First-principles data

[HSEsol] CsBr, (10-10) thin film, thickness: approx. 13 Å: electron affinity χ = 0.7 eV
[DFT (PBEsol)] Li2CdGe (Fm-3m), neutral Cd antisite on the Li site, 32-atom supercell, referenced to the pure elements (remark: doubtful): formation energy E_f = 0.8 eV
[revM11] CuBC4N4 (P-43m), substitutional W on the Cu site, substitution level 1/4: calculated energy gap between occupied and unoccupied states = 0.000 eV, total spin magnetic moment of the cell = 1 μ_B, largest local spin magnetic moment μ_spin = 0.220 μ_B
[r2SCAN meta-GGA] MgPdAu6 (Fmmm): formation enthalpy = -0.3 eV per atom
[DFT (PBEsol)] PdAuIn2 (P-3m1): elastic stiffness coefficient c13 = 78.35 GPa, elastic stiffness coefficient c33 = 194.3 GPa, elastic stiffness coefficient c44 = 38.18 GPa, Hill-averaged Poisson ratio = 0.426
[DFT-LDA] CuSn2 (Pnma), (001)-oriented surface, thickness t = 5.9 Å: E_vac − EF = 4.6 eV
[DFT (PBEsol)] Au4InBi (Cmcm) (remark: doubtful: it relaxed to a cell whose proportions differ from the given one's by over 8%): bulk modulus = 107 GPa
[r2SCAN+rVV10] ordered W0.5Mo0.5Se2 (R3m), neutral W antisite on the Mo site, 24-atom simulation cell: average displacement of first-nearest-neighbor atoms away from the defect site = -0.001 Å, maximum host-atom displacement = 0.006 Å
[r2SCAN meta-GGA] K2CuNbS4 (Fddd), substitutional Zn on the Cu site, substitution level 1/4: substitution energy = 0.9 eV
[DFT (PBEsol)] Ti3TaCoAl5 (P4mm), (110) surface, 5.9 Å film: surface energy σ = 2.1 J/m²
[DFT (PBEsol)] YSc3BiTe3 (Amm2): V/N = 26 Å^3/atom
[DFT (PBEsol)] Rb2CaCdF6 (Fm-3m), neutral Cd vacancy, 40-atom cell, from the pure elements: formation energy E_f = 8.3 eV
[HSE06 hybrid DFT] Nb8Ni (I4/mmm), (100)-oriented surface, thickness t = 4.8 Å (remark: doubtful): density of states within about 0.2 eV of the Fermi energy = 0.705 states/eV per atom
[DFT-LDA] Sc3Ir2Sn (P4/mmm), (101)-oriented surface, thickness t = 9.0 Å: E_vac − EF = 3.9 eV
[r2SCAN+D3(BJ)] Ca5ZnO6 (C2/m): V/N = 13 Å^3/atom
[HSE06 hybrid DFT] Sc4SbTe3 (I4/mmm), (100)-oriented surface, thickness t = 11.6 Å: density of states within about 0.2 eV of the Fermi energy = 0.498 states/eV per atom